Relaxed structures from a DFT study of the reaction C3H7* → H* + C3H6(g) (β-hydride elimination; the group's β H atom goes to the Ge atom that bore the alkyl) at the two atoms of one dimer (Ge-C3H7 and Ge-H) on otherwise H-covered Ge(001)-2×1

They can include metastable forms and reference structures, such as a clean host or a free molecule. Learned potentials proposed many of the starting structures, and made any amorphous part.

A slab (C3Ge112H54), relaxed in r2SCAN+rVV10 with the first 64 atoms held:
169
Lattice="16.001 0 0 0 16.001 0 0 0 27.5" pbc="T T F"
H 2 0.829 6
H 6 0.829 6
H 10.001 0.829 6
H 14.001 0.829 6
H 2 3.171 6
H 6 3.171 6
H 10.001 3.171 6
H 14.001 3.171 6
H 2 4.829 6
H 6 4.829 6
H 10.001 4.829 6
H 14.001 4.829 6
H 2 7.171 6
H 6 7.171 6
H 10.001 7.171 6
H 14.001 7.171 6
H 2 8.83 6
H 6 8.83 6
H 10.001 8.83 6
H 14.001 8.83 6
H 2 11.172 6
H 6 11.172 6
H 10.001 11.172 6
H 14.001 11.172 6
H 2 12.83 6
H 6 12.83 6
H 10.001 12.83 6
H 14.001 12.83 6
H 2 15.172 6
H 6 15.172 6
H 10.001 15.172 6
H 14.001 15.172 6
Ge 2 2 7
Ge 6 2 7
Ge 10.001 2 7
Ge 14.001 2 7
Ge 2 6 7
Ge 6 6 7
Ge 10.001 6 7
Ge 14.001 6 7
Ge 2 10.001 7
Ge 6 10.001 7
Ge 10.001 10.001 7
Ge 14.001 10.001 7
Ge 2 14.001 7
Ge 6 14.001 7
Ge 10.001 14.001 7
Ge 14.001 14.001 7
Ge 0 2 8.414
Ge 4 2 8.414
Ge 8.001 2 8.414
Ge 12.001 2 8.414
Ge 0 6 8.414
Ge 4 6 8.414
Ge 8.001 6 8.414
Ge 12.001 6 8.414
Ge 0 10.001 8.414
Ge 4 10.001 8.414
Ge 8.001 10.001 8.414
Ge 12.001 10.001 8.414
Ge 0 14.001 8.414
Ge 4 14.001 8.414
Ge 8.001 14.001 8.414
Ge 12.001 14.001 8.414
Ge 4.032 0 9.823
Ge 7.969 0 9.823
Ge 12.031 0 9.823
Ge 15.97 0 9.823
Ge 4.033 4 9.823
Ge 7.968 4.001 9.823
Ge 12.03 3.999 9.821
Ge 15.97 4 9.821
Ge 4.032 8 9.823
Ge 7.969 8.001 9.823
Ge 12.031 8 9.822
Ge 15.97 8.001 9.822
Ge 4.033 12.001 9.823
Ge 7.968 12.001 9.823
Ge 12.03 12.001 9.821
Ge 15.971 12.002 9.821
Ge 2 0 11.15
Ge 2.001 4 11.148
Ge 9.999 4.002 11.15
Ge 2.001 8 11.149
Ge 10.001 8 11.15
Ge 2.001 12.001 11.148
Ge 10 11.999 11.149
Ge 10 0 11.15
Ge 6 0 11.322
Ge 14 0 11.32
Ge 6 4.003 11.323
Ge 14 3.997 11.314
Ge 6 8 11.323
Ge 14.001 8 11.318
Ge 6 11.998 11.323
Ge 14.001 12.004 11.314
Ge 2 2 12.512
Ge 10 2.001 12.512
Ge 2.001 5.999 12.512
Ge 9.999 6.001 12.514
Ge 2.002 10.001 12.512
Ge 10 10 12.514
Ge 2 14 12.513
Ge 10 14 12.512
Ge 6 2.001 12.783
Ge 14 2 12.781
Ge 6.004 6.003 12.789
Ge 14 5.995 12.772
Ge 6.004 9.998 12.789
Ge 14.001 10.006 12.772
Ge 6 14 12.784
Ge 14 14 12.781
Ge 0.117 2 14.071
Ge 3.882 2 14.073
Ge 8.118 2.002 14.074
Ge 11.883 2 14.071
Ge 0.112 5.995 14.062
Ge 3.881 6.002 14.076
Ge 8.122 6.015 14.08
Ge 11.889 5.997 14.064
Ge 0.112 10.006 14.062
Ge 3.881 9.998 14.076
Ge 8.122 9.986 14.08
Ge 11.89 10.003 14.064
Ge 0.117 14.001 14.071
Ge 3.882 14 14.073
Ge 8.118 14 14.074
Ge 11.883 14 14.071
Ge 0.751 0 15.332
Ge 3.246 0 15.333
Ge 8.754 0 15.333
Ge 11.249 0 15.332
Ge 0.749 4.001 15.331
Ge 3.245 4.001 15.334
Ge 8.754 4.005 15.33
Ge 11.25 4.002 15.33
Ge 0.729 8 15.316
Ge 3.217 8 15.328
Ge 11.268 8.001 15.318
Ge 0.749 12 15.331
Ge 3.245 12 15.334
Ge 8.754 11.996 15.33
Ge 11.25 11.998 15.331
Ge 8.777 8.001 15.365
H 0.214 -0.001 16.773
H 3.781 0 16.776
H 8.219 0 16.776
H 11.786 0 16.774
H 0.211 4.003 16.773
H 3.78 4.002 16.777
H 8.223 3.998 16.776
H 11.786 4.004 16.773
H 6.185 7.156 16.774
H 0.196 8 16.759
H 3.702 8.001 16.786
H 11.813 8.001 16.759
H 6.208 8.907 16.773
H 0.211 11.997 16.773
H 3.779 11.999 16.778
H 8.223 12.001 16.776
H 11.786 11.998 16.773
C 8.113 8.005 17.222
C 6.593 8.026 17.303
H 8.522 7.117 17.714
H 8.546 8.88 17.717
C 6.092 8.033 18.742
H 5.002 8.051 18.786
H 6.436 7.145 19.277
H 6.464 8.91 19.277

A slab (Ge112H48), relaxed in r2SCAN+rVV10 with the first 64 atoms held:
160
Lattice="16.001 0 0 0 16.001 0 0 0 27.5" pbc="T T F"
H 2 0.829 6
H 6 0.829 6
H 10.001 0.829 6
H 14.001 0.829 6
H 2 3.171 6
H 6 3.171 6
H 10.001 3.171 6
H 14.001 3.171 6
H 2 4.829 6
H 6 4.829 6
H 10.001 4.829 6
H 14.001 4.829 6
H 2 7.171 6
H 6 7.171 6
H 10.001 7.171 6
H 14.001 7.171 6
H 2 8.83 6
H 6 8.83 6
H 10.001 8.83 6
H 14.001 8.83 6
H 2 11.172 6
H 6 11.172 6
H 10.001 11.172 6
H 14.001 11.172 6
H 2 12.83 6
H 6 12.83 6
H 10.001 12.83 6
H 14.001 12.83 6
H 2 15.172 6
H 6 15.172 6
H 10.001 15.172 6
H 14.001 15.172 6
Ge 2 2 7
Ge 6 2 7
Ge 10.001 2 7
Ge 14.001 2 7
Ge 2 6 7
Ge 6 6 7
Ge 10.001 6 7
Ge 14.001 6 7
Ge 2 10.001 7
Ge 6 10.001 7
Ge 10.001 10.001 7
Ge 14.001 10.001 7
Ge 2 14.001 7
Ge 6 14.001 7
Ge 10.001 14.001 7
Ge 14.001 14.001 7
Ge 0 2 8.414
Ge 4 2 8.414
Ge 8.001 2 8.414
Ge 12.001 2 8.414
Ge 0 6 8.414
Ge 4 6 8.414
Ge 8.001 6 8.414
Ge 12.001 6 8.414
Ge 0 10.001 8.414
Ge 4 10.001 8.414
Ge 8.001 10.001 8.414
Ge 12.001 10.001 8.414
Ge 0 14.001 8.414
Ge 4 14.001 8.414
Ge 8.001 14.001 8.414
Ge 12.001 14.001 8.414
Ge 4.032 0 9.823
Ge 7.969 0 9.822
Ge 12.032 0 9.822
Ge 15.97 0 9.822
Ge 4.032 4 9.822
Ge 7.969 4 9.822
Ge 12.032 4 9.822
Ge 15.969 4.001 9.822
Ge 4.031 8 9.822
Ge 7.969 8 9.822
Ge 12.032 8.001 9.822
Ge 15.97 8.001 9.822
Ge 4.032 12 9.822
Ge 7.969 12.001 9.823
Ge 12.032 12.001 9.822
Ge 15.97 12.001 9.822
Ge 2 0 11.149
Ge 10.001 0 11.149
Ge 2 4 11.149
Ge 10.001 4 11.148
Ge 2 8 11.148
Ge 10 8.001 11.149
Ge 2 12.001 11.149
Ge 10.001 12.001 11.149
Ge 6 0 11.321
Ge 14.001 0 11.32
Ge 6.001 4 11.32
Ge 14.001 4 11.319
Ge 6 8 11.32
Ge 14.001 8.001 11.32
Ge 6.001 12.001 11.321
Ge 14.001 12.001 11.32
Ge 2 2 12.511
Ge 10 2 12.512
Ge 2.001 6 12.511
Ge 10 6.001 12.511
Ge 2 10.001 12.511
Ge 10 10 12.511
Ge 2 14.001 12.512
Ge 10.001 14.001 12.511
Ge 6 2 12.783
Ge 14 2 12.781
Ge 6 6.001 12.783
Ge 14.001 6 12.781
Ge 6 10 12.782
Ge 14.001 10.001 12.781
Ge 6 14.001 12.782
Ge 14 14.001 12.782
Ge 0.117 2 14.07
Ge 3.882 2 14.071
Ge 8.118 2.001 14.072
Ge 11.882 2 14.07
Ge 0.118 6 14.069
Ge 3.881 6.001 14.072
Ge 8.119 6.001 14.072
Ge 11.883 6 14.07
Ge 0.118 10.001 14.07
Ge 3.881 10.001 14.071
Ge 8.119 10.001 14.072
Ge 11.882 10.001 14.07
Ge 0.118 14.001 14.071
Ge 3.882 14 14.072
Ge 8.119 14.001 14.071
Ge 11.883 14.001 14.07
Ge 0.752 0.001 15.332
Ge 3.247 0 15.332
Ge 8.753 0 15.333
Ge 11.248 0 15.332
Ge 0.75 4 15.332
Ge 3.246 4 15.332
Ge 8.754 4.001 15.333
Ge 11.249 4 15.33
Ge 0.752 8 15.33
Ge 3.247 8.001 15.332
Ge 8.753 8 15.334
Ge 11.248 8 15.33
Ge 0.752 12.001 15.332
Ge 3.247 12 15.332
Ge 8.753 12.001 15.332
Ge 11.248 12.001 15.331
H 0.216 0 16.774
H 3.783 0.001 16.774
H 8.217 -0.001 16.775
H 11.784 0.001 16.774
H 0.214 4 16.773
H 3.781 4.001 16.774
H 8.22 4.001 16.776
H 11.785 4 16.773
H 0.216 8 16.772
H 3.781 8.002 16.775
H 8.219 8 16.777
H 11.783 8.001 16.773
H 0.216 11.999 16.774
H 3.782 12 16.774
H 8.218 12.002 16.774
H 11.783 12.002 16.773
